Calculated properties

PBEsol on r2SCAN geometries gives Ca interstitial in a-TiO2 (charge +2, mean over cells) (remark: not checked against measurements; a learned potential made the glass; a lower path may be missing) an overall barrier to travel 10 Å from the most stable position of 2.61 eV.
HSE06 on r2SCAN geometries predicts that Si-rich a-SiN:H (13% H) containing one added Ga atom (charge +1, mean over cells) (remark: not checked against measurements; the glass is a bond-switching model) has an overall barrier to travel 10 Å from the most stable position of 1.88 eV.
DD-PBE0 on r2SCAN geometries gives Co interstitial in a-Y2Si2O7 (charge +2, mean over cells) (remark: not checked against measurements; a learned potential made the glass; a lower path may be missing) an overall barrier to travel 10 Å from the most stable position of 2.53 eV.
HSE06 on r2SCAN geometries gives an interstitial W atom in organosilicate glass (SiCOH) with CH3:Si = 1:1 (charge +1, mean over cells) (remark: not checked against measurements; the glass is a bond-switching model; a saddle is unconfirmed; a lower path may be missing) an overall barrier to travel 10 Å from the most stable position of 5.18 eV.
DD-PBE0 on r2SCAN geometries gives Cr interstitial in a-InGaZnO4 (charge +3, mean over cells) (remark: not checked against measurements; a learned potential made the glass) an overall barrier to travel 10 Å from the most stable position of 3.29 eV.
HSE06 on r2SCAN geometries predicts that an interstitial Ge atom in organosilicate glass (SiCOH) with CH3:Si = 1:1 (charge 0, mean over cells) (remark: not checked against measurements; the glass is a bond-switching model; a lower path may be missing) has an overall barrier to travel 10 Å from the most stable position of 2.90 eV.
PBEsol on r2SCAN geometries gives an extra Ir atom in amorphous GeSe (charge 0, mean over cells) (remark: not checked against measurements; a learned potential made the glass; charge or spin leaves the guest in some cells; a saddle is unconfirmed; a lower path may be missing) an overall barrier to travel 10 Å from the most stable position of 2.44 eV.
DD-PBE0 on r2SCAN geometries predicts that an extra cobalt atom in compacted amorphous SiO2 (charge +1, mean over cells) (remark: not checked against measurements; the glass is a bond-switching model) has an overall barrier to travel 10 Å from the most stable position of 0.68 eV.
PBEsol on r2SCAN geometries predicts that Na interstitial in a-Sc2O3 (charge +1, mean over cells) (remark: not checked against measurements; a learned potential made the glass; a lower path may be missing) has an overall barrier to travel 10 Å from the most stable position of 1.82 eV.
PBEsol on r2SCAN geometries gives an extra Ir atom in amorphous SiOₓ with x = 1.75 (charge 0, mean over cells) (remark: not checked against measurements; the glass is a bond-switching model) an overall barrier to travel 10 Å from the most stable position of 2.73 eV.
DD-PBE0 on r2SCAN geometries gives an extra Ni atom in amorphous GeO2 (charge 0, mean over cells) (remark: not checked against measurements; a learned potential made the glass; charge or spin leaves the guest in some cells; an electronic state is unsure) an overall barrier to travel 10 Å from the most stable position of 2.99 eV.
r²SCAN predicts that an added Ge atom in hydrogenated amorphous silicon carbide with 42% H (SiC:H) (charge 0, mean over cells) (remark: not checked against measurements; the glass is a bond-switching model; an electronic state is unsure) has an overall barrier to travel 10 Å from the most stable position of 3.34 eV.
HSE06 on r2SCAN geometries predicts that an extra Na atom in amorphous GeS2 (charge +1, mean over cells) (remark: not checked against measurements; a learned potential made the glass; the guest binds to a flaw of the glass in some cells) has an overall barrier to travel 10 Å from the most stable position of 0.38 eV.
HSE06 on r2SCAN geometries predicts that an extra Ir atom in hydrogenated amorphous carbon (a-C:H) with 36% H (charge 0, mean over cells) (remark: not checked against measurements; the glass is a bond-switching model; charge or spin leaves the guest in some cells; a saddle is unconfirmed; a lower path may be missing) has an overall barrier to travel 10 Å from the most stable position of 3.55 eV.
r²SCAN gives interstitial Pt in a-SiN:H with 20 at.% H (charge 0, mean over cells) (remark: not checked against measurements; the glass is a bond-switching model) an overall barrier to travel 10 Å from the most stable position of 3.42 eV.
HSE06 on r2SCAN geometries gives Li interstitial in a-HfO2 (charge +1, mean over cells) (remark: not checked against measurements; a learned potential made the glass; a lower path may be missing) an overall barrier to travel 10 Å from the most stable position of 1.99 eV.
PBEsol on r2SCAN geometries gives an extra Ag atom in amorphous AlN (charge 0, mean over cells) (remark: not checked against measurements; a learned potential made the glass; charge or spin leaves the guest in some cells; may be too low, as a lower state was found; a lower path may be missing) an overall barrier to travel 10 Å from the most stable position of 2.84 eV.
r²SCAN predicts that Co interstitial in a-TiSi2O6 (charge +2, mean over cells) (remark: not checked against measurements; a learned potential made the glass) has an overall barrier to travel 10 Å from the most stable position of 1.47 eV.
DD-PBE0 on r2SCAN geometries gives interstitial Zr in a-SiN:H with 20 at.% H (charge 0, mean over cells) (remark: not checked against measurements; the glass is a bond-switching model; a lower path may be missing; a saddle is unconfirmed; the guest binds to a flaw of the glass in some cells) an overall barrier to travel 10 Å from the most stable position of 5.25 eV.
HSE06 on r2SCAN geometries predicts that Li interstitial in a-TeO2 (charge +1, mean over cells) (remark: not checked against measurements; a learned potential made the glass) has an overall barrier to travel 10 Å from the most stable position of 0.99 eV.
r²SCAN predicts that a single Ni interstitial in amorphous SiOₓ, x = 1.5 (charge 0, mean over cells) (remark: not checked against measurements; the glass is a bond-switching model) has an overall barrier to travel 10 Å from the most stable position of 1.85 eV.
DD-PBE0 on r2SCAN geometries gives K interstitial in a-Sc2O3 (charge +1, mean over cells) (remark: not checked against measurements; a learned potential made the glass; a lower path may be missing) an overall barrier to travel 10 Å from the most stable position of 3.54 eV.
PBEsol on r2SCAN geometries predicts that Mo interstitial in a-ZrO2 (charge 0, mean over cells) (remark: not checked against measurements; a learned potential made the glass; an electronic state is unsure) has an overall barrier to travel 10 Å from the most stable position of 3.23 eV.
HSE06 on r2SCAN geometries gives Ir interstitial in a-ZrSiO4 (charge +1, mean over cells) (remark: not checked against measurements; a learned potential made the glass) an overall barrier to travel 10 Å from the most stable position of 2.45 eV.
r²SCAN predicts that Ni interstitial in a-In2O3 (charge +2, mean over cells) (remark: not checked against measurements; a learned potential made the glass; charge or spin leaves the guest in some cells; an electronic state is unsure) has an overall barrier to travel 10 Å from the most stable position of 2.35 eV.
DD-PBE0 on r2SCAN geometries predicts that In interstitial in a-Ga2O3 (charge +3, mean over cells) (remark: not checked against measurements; a learned potential made the glass) has an overall barrier to travel 10 Å from the most stable position of 2.96 eV.
HSE06 on r2SCAN geometries gives Co interstitial in a-SrTiO3 (charge +2, mean over cells) (remark: not checked against measurements; a learned potential made the glass) an overall barrier to travel 10 Å from the most stable position of 2.17 eV.
DD-PBE0 on r2SCAN geometries predicts that an added rhodium atom in amorphous SiO2 of low density (charge 0, mean over cells) (remark: not checked against measurements; the glass is a bond-switching model) has an overall barrier to travel 10 Å from the most stable position of 0.98 eV.
DD-PBE0 on r2SCAN geometries gives an extra In atom in amorphous La2O3 (charge +1, mean over cells) (remark: not checked against measurements; a learned potential made the glass; a lower path may be missing; the glass settles at the lowest site, which raises the barrier) an overall barrier to travel 10 Å from the most stable position of 3.30 eV.
r²SCAN predicts that an added gallium atom in amorphous SiO2 of low density (charge +1, mean over cells) (remark: not checked against measurements; the glass is a bond-switching model) has an overall barrier to travel 10 Å from the most stable position of 0.36 eV.
r2SCAN+rVV10 on r2SCAN geometries gives an interstitial Fe atom in organosilicate glass (SiCOH) with CH3:Si = 1:1 (charge +1, mean over cells) (remark: not checked against measurements; the glass is a bond-switching model) an overall barrier to travel 10 Å from the most stable position of 0.99 eV.
r2SCAN+rVV10 on r2SCAN geometries predicts that an extra Ni atom in amorphous phosphosilicate with eight Si per P (charge 0, mean over cells) (remark: not checked against measurements; the glass is a bond-switching model; an electronic state is unsure) has an overall barrier to travel 10 Å from the most stable position of 2.06 eV.